Simulation summary

Within our DFT code (PBE, 216 sites), diamond NV⁻ (cap Ge, ε = (−1.75, +0.35, 0)%) is found to have a ZFS parameter D of 2243 MHz and a ¹³C isotropic hyperfine constant a at the C1 site of 133 MHz.
Within VASP (PBE), the VV⁰ defect in cubic SiC with one germanium atom in a back position at a strain of (−2, +2, 0)% is found to have a ZFS parameter D of 1614 MHz and an E of 107 MHz.
Within VASP (PBE), the neutral SV center in 3C-SiC under (−1, −1, +1)% strain is found to have a ZFS parameter D of 1727 MHz and an E of 3.29 MHz.